DFT results

Calculations on a Ga atom (neighbours O at 1.82, 1.83, 1.92 and 1.92 Å; nearest metal Zn at 2.84 Å; 7.72 Å from the defect) at an O vacancy holding one H (charge 0; as H on metal; the missing O was bonded to 2 Ga and 2 Zn; nearest metals Zn at 1.9 Å, Zn at 2.0 Å, Ga at 2.4 Å, Ga at 2.4 Å and Zn at 3.1 Å) in Ga-Zn-O in the amorphous phase (Ga:Zn at. ratio 1:1) with r2SCAN (remark: not checked against measurements; a learned potential made the glass; this method's Ga and In couplings were 30 to 70% too small in two measured radicals; the isotropic part lacks core polarization; this form is never the stable one in HSE06) yield a ⁶⁹Ga isotropic hyperfine coupling constant of 58.9 MHz, a principal value of A(⁶⁹Ga) with the smallest magnitude of 57.5 MHz, a ⁶⁹Ga hyperfine coupling A_yy (intermediate-magnitude principal value) of 57.7 MHz and a largest-magnitude principal value of the ⁶⁹Ga hyperfine tensor of 61.5 MHz.
Calculations on a Ga atom (neighbours O at 1.84, 1.87, 1.88 and 1.94 Å; nearest metal Zn at 3.05 Å; 3.89 Å from the defect) at an O vacancy (charge +1; the missing O was bonded to 2 Ga and 1 Zn; nearest metals Ga at 1.8 Å, Ga at 1.8 Å, Zn at 2.1 Å, Zn at 2.9 Å and Zn at 3.6 Å) in a-InGaZnO4 at a low density of 5.24 g/cm³ with r2SCAN (remark: not checked against measurements; a learned potential made the glass; the structure isn't a minimum in HSE06; this method's Ga and In couplings were 30 to 70% too small in two measured radicals; the isotropic part lacks core polarization; this form is never the stable one in HSE06) yield a ⁶⁹Ga isotropic hyperfine coupling constant of 90.6 MHz, a principal value of A(⁶⁹Ga) with the smallest magnitude of 87.3 MHz, a ⁶⁹Ga hyperfine coupling A_yy (intermediate-magnitude principal value) of 87.6 MHz and a largest-magnitude principal value of the ⁶⁹Ga hyperfine tensor of 97.0 MHz.
With HSE06 on r2SCAN geometries, we obtain for a Ga atom (neighbours O at 1.94, 1.94, 2.00 and 2.09 Å; nearest metal Zn at 2.90 Å; 1.97 Å from the defect) with the most spin in its sphere at an O vacancy holding two H (charge +1; as H2; the missing O was bonded to 1 In, 1 Ga and 1 Zn; nearest metals Ga at 2.0 Å, Zn at 2.0 Å, In at 2.9 Å, Ga at 3.1 Å and Ga at 3.2 Å) in a-In–Ga–Zn–O with cation ratio In:Ga:Zn = 1:2:1 (remark: not checked against measurements; a learned potential made the glass; this method's Ga and In couplings were 30 to 70% too small in two measured radicals; the isotropic part lacks core polarization; this form is never the stable one in HSE06) a ⁶⁹Ga isotropic hyperfine coupling constant of 2105 MHz, a principal value of A(⁶⁹Ga) with the smallest magnitude of 2033 MHz, a ⁶⁹Ga hyperfine coupling A_yy (intermediate-magnitude principal value) of 2034 MHz and a largest-magnitude principal value of the ⁶⁹Ga hyperfine tensor of 2247 MHz.
With r2SCAN, we obtain for a Ga atom (neighbours O at 1.81, 1.83, 1.86 and 1.91 Å; nearest metal Zn at 2.91 Å; 3.21 Å from the defect) at interstitial H (charge 0; as H on metal; nearest metals Zn at 1.7 Å, Zn at 1.9 Å, Zn at 2.9 Å, Zn at 3.0 Å and Ga at 3.1 Å) in amorphous Ga-Zn oxide (Ga:Zn = 1:2) (remark: a learned potential made the glass; this method's Ga and In couplings were 30 to 70% too small in two measured radicals; the isotropic part lacks core polarization; this form is never the stable one in HSE06) a ⁶⁹Ga isotropic hyperfine coupling constant of -33.8 MHz, a principal value of A(⁶⁹Ga) with the smallest magnitude of -31.9 MHz, a ⁶⁹Ga hyperfine coupling A_yy (intermediate-magnitude principal value) of -34.2 MHz and a largest-magnitude principal value of the ⁶⁹Ga hyperfine tensor of -35.3 MHz.
Calculations on a Ga atom (neighbours O at 1.81, 1.84, 1.87 and 1.89 Å; nearest metal Zn at 2.84 Å; 4.74 Å from the defect) at an O vacancy (charge +1; the missing O was bonded to 1 Ga and 2 Zn; nearest metals Zn at 1.5 Å, Zn at 1.8 Å, Ga at 2.9 Å, Zn at 3.0 Å and Zn at 3.5 Å) in amorphous Ga-Zn oxide (Ga:Zn = 1:5) with HSE06 on r2SCAN geometries (remark: not checked against measurements; a learned potential made the glass; it may ionize in a larger cell; this method's Ga and In couplings were 30 to 70% too small in two measured radicals; the isotropic part lacks core polarization; this form is never the stable one in HSE06) yield a ⁶⁹Ga isotropic hyperfine coupling constant of 70.1 MHz, a principal value of A(⁶⁹Ga) with the smallest magnitude of 67.8 MHz, a ⁶⁹Ga hyperfine coupling A_yy (intermediate-magnitude principal value) of 67.8 MHz and a largest-magnitude principal value of the ⁶⁹Ga hyperfine tensor of 74.8 MHz.
Calculations on a Ga atom (neighbours O at 1.84, 1.88, 1.99, 1.99 and 2.05 Å; nearest metal Ga at 2.78 Å; 4.8 Å from the defect) at an O vacancy (charge +1; the missing O was bonded to 3 Ga; nearest metals Ga at 1.8 Å, Ga at 1.8 Å, Ga at 2.0 Å, Ga at 3.3 Å and Ga at 3.5 Å) in In-Ga-O in the amorphous phase (In:Ga at. ratio 1:5) with r2SCAN (remark: not checked against measurements; a learned potential made the glass; this method's Ga and In couplings were 30 to 70% too small in two measured radicals; the isotropic part lacks core polarization; this form is never the stable one in HSE06) yield a ⁶⁹Ga isotropic hyperfine coupling constant of 42.1 MHz, a principal value of A(⁶⁹Ga) with the smallest magnitude of 39.1 MHz, a ⁶⁹Ga hyperfine coupling A_yy (intermediate-magnitude principal value) of 39.2 MHz and a largest-magnitude principal value of the ⁶⁹Ga hyperfine tensor of 48.0 MHz.
Calculations on a Ga atom (neighbours O at 1.84, 1.86, 1.87 and 1.89 Å; nearest metal Ga at 3.00 Å; 4.53 Å from the defect) at an O vacancy holding one H (charge 0; as H on metal; the missing O was bonded to 3 Ga; nearest metals Ga at 1.7 Å, Ga at 2.2 Å, Ga at 2.4 Å, Ga at 3.1 Å and Zn at 3.5 Å) in Ga-Zn-O in the amorphous phase (Ga:Zn at. ratio 5:1) with r2SCAN (remark: not checked against measurements; a learned potential made the glass; this method's Ga and In couplings were 30 to 70% too small in two measured radicals; the isotropic part lacks core polarization; this form is never the stable one in HSE06) yield a ⁶⁹Ga isotropic hyperfine coupling constant of 97.0 MHz, a principal value of A(⁶⁹Ga) with the smallest magnitude of 94.0 MHz, a ⁶⁹Ga hyperfine coupling A_yy (intermediate-magnitude principal value) of 94.0 MHz and a largest-magnitude principal value of the ⁶⁹Ga hyperfine tensor of 104 MHz.
With LAK on r2SCAN geometries, we obtain for a Ga atom (neighbours O at 1.81, 1.85, 1.89 and 1.90 Å; nearest metal Ga at 2.91 Å; 4.27 Å from the defect) at an O vacancy (charge +1; the missing O was bonded to 3 Ga; nearest metals Ga at 1.8 Å, Ga at 1.9 Å, Ga at 2.6 Å, Ga at 3.1 Å and Ga at 3.5 Å) in Ga2O3 in the amorphous state (remark: not checked against measurements; a learned potential made the glass; the isotropic part lacks core polarization; this form is never the stable one in HSE06) a ⁶⁹Ga isotropic hyperfine coupling constant of 109 MHz, a principal value of A(⁶⁹Ga) with the smallest magnitude of 103 MHz, a ⁶⁹Ga hyperfine coupling A_yy (intermediate-magnitude principal value) of 104 MHz and a largest-magnitude principal value of the ⁶⁹Ga hyperfine tensor of 119 MHz.
With r2SCAN, we obtain for a Ga atom (neighbours O at 1.86, 1.92, 1.95, 1.99 and 2.02 Å; nearest metal Ga at 2.83 Å; 2.03 Å from the defect) at an O vacancy (charge +1; the missing O was bonded to 3 Ga; nearest metals Ga at 1.7 Å, Ga at 2.0 Å, Ga at 2.1 Å, Ga at 2.8 Å and Ga at 3.4 Å) in a-In–Ga–Zn–O with cation ratio In:Ga:Zn = 1:4:1 (remark: not checked against measurements; a learned potential made the glass; this method's Ga and In couplings were 30 to 70% too small in two measured radicals; the isotropic part lacks core polarization; this form is never the stable one in HSE06) a ⁶⁹Ga isotropic hyperfine coupling constant of 84.0 MHz, a principal value of A(⁶⁹Ga) with the smallest magnitude of 76.0 MHz, a ⁶⁹Ga hyperfine coupling A_yy (intermediate-magnitude principal value) of 76.0 MHz and a largest-magnitude principal value of the ⁶⁹Ga hyperfine tensor of 101 MHz.
Calculations on a Ga atom (neighbours O at 1.83, 1.91, 1.99, 2.02 and 2.11 Å; nearest metal Ga at 2.98 Å; 2.09 Å from the defect) at an O vacancy (charge +1; the missing O was bonded to 1 In and 3 Ga; nearest metals In at 2.0 Å, Ga at 2.1 Å, Ga at 2.2 Å, Ga at 2.4 Å and Ga at 3.1 Å) in In-Ga-O in the amorphous phase (In:Ga at. ratio 1:2) with LAK on r2SCAN geometries (remark: not checked against measurements; a learned potential made the glass; the isotropic part lacks core polarization; this form is never the stable one in HSE06) yield a ⁶⁹Ga isotropic hyperfine coupling constant of 180 MHz, a principal value of A(⁶⁹Ga) with the smallest magnitude of 172 MHz, a ⁶⁹Ga hyperfine coupling A_yy (intermediate-magnitude principal value) of 172 MHz and a largest-magnitude principal value of the ⁶⁹Ga hyperfine tensor of 195 MHz.
Calculations on a Ga atom (neighbours O at 1.79, 1.87, 1.87 and 1.90 Å; nearest metal Ga at 3.03 Å; 4.38 Å from the defect) at an O vacancy (charge +1; the missing O was bonded to 1 In, 1 Ga and 2 Zn; nearest metals Ga at 1.8 Å, Zn at 2.2 Å, In at 2.5 Å, Zn at 2.6 Å and Zn at 3.2 Å) in a-In–Ga–Zn–O with cation ratio In:Ga:Zn = 1:1:4 with HSE06 on r2SCAN geometries (remark: not checked against measurements; a learned potential made the glass; this method's Ga and In couplings were 30 to 70% too small in two measured radicals; the isotropic part lacks core polarization; this form is never the stable one in HSE06) yield a ⁶⁹Ga isotropic hyperfine coupling constant of 105 MHz, a principal value of A(⁶⁹Ga) with the smallest magnitude of 100 MHz, a ⁶⁹Ga hyperfine coupling A_yy (intermediate-magnitude principal value) of 100 MHz and a largest-magnitude principal value of the ⁶⁹Ga hyperfine tensor of 115 MHz.
Calculations on the metal with the most spin at an O vacancy (charge +1) in a-In–Ga–Zn–O with cation ratio In:Ga:Zn = 1:3:6 with LAK on r2SCAN geometries (remark: not checked against measurements; a learned potential made the glass; the isotropic part lacks core polarization; such forms are almost never the stable ones; some sites may ionize in a larger cell) yield an isotropic ⁶⁹Ga hyperfine coupling (highest of 24 sites where that is Ga) of 3420 MHz and a scatter (1σ) of the isotropic ⁶⁹Ga hyperfine coupling (over 24 sites where that is Ga) of 846 MHz.